Computed values

compound	space group	case	theory	remark	total (electronic + ionic) dielectric constant
Na2InGaS4	I-42m	-	LDA	-	7.5
BaMg2O3	Immm	under 12 GPa	r²SCAN	-	12.0
Mg2ZnN2	C2/m	-	PBEsol	doubtful	12.6
Bi4O7	P-1	biaxially strained by +3% in the (100) plane	r²SCAN	-	42.2
Br4Rb2Se	I4/mmm	biaxially strained by -1% in the (110) plane	r²SCAN	-	6.6
half-Heusler GePtTi	F-43m	-	r²SCAN	-	22.5
AgSe2Y	C2/m	biaxially strained by -0.5% in the (010) plane	r²SCAN	-	13.4
AgAuRb2Se2	C2/m	-	r²SCAN	-	7.6